First-principles data

When the second intermediate in the aqueous cleavage of the Ge-Ge bond of Ge(GeH3)(OH)2-GeH3 (a cluster model of germanium) by HF2⁻ (6 further explicit waters, etchant at 1 mol/L, associative path; at this point: with the bond broken and a new group on the center) is calculated with ωB97M-V/SMD//B3LYP-D4, the IAO net charge q(Ge) of the central atom is 1.39 e, the partial charge on the leaving germanium from intrinsic atomic orbital analysis is -0.36 e and the Ge-F Wiberg bond order (new bond) is 0.61.